Calculated properties

RPBE on rescaled r2SCAN geometries run on NbC in Fm-3m, O trapped at a vacancy of C, O next to 6 Nb (remark: not checked against measurements) finished: binding energy of interstitial O to the vacancy (positive if they attract, without zero-point energy) = 4.17 eV, binding energy of interstitial O to the vacancy (positive if they attract, with zero-point energy from r2SCAN) = 4.17 eV
RPBE on rescaled r2SCAN geometries run on tantalum nitride Ta4N5 in I4/m, No. 87, O bound to the Ta vacancy, O environment: 3 Ta + 1 N, off-lattice host N (remark: not checked against measurements) finished: binding energy of interstitial O to the vacancy (positive if they attract, without zero-point energy) = 0.91 eV, binding energy of interstitial O to the vacancy (positive if they attract, with zero-point energy from r2SCAN) = 0.95 eV